Calculated properties

MgTiPtZn (F-43m)
functional: r2SCAN
elastic stiffness C11: 164 GPa
elastic stiffness C12: 118 GPa
elastic stiffness C44: 85.9 GPa